formula  symmetry  theory  remark  result
Mg5Pd  P4/mmm  LDA  without LO-TO splitting  highest phonon wavenumber at q = 0 (without LO–TO splitting) 281 1/cm
Hf4N2AsTe  P-6m2  BEEF-vdW  -  electronic DOS in a window of about ±0.2 eV centered on the Fermi energy 0.407 states/eV per atom
YLuTa2O8  C2  LMBJ  -  calculated bandgap 5.53 eV
InCoCu2Sn8  I4/mmm  optB86b-vdW  doubtful: it includes the strain energy of another functional's geometry  E_form 0.04 eV per atom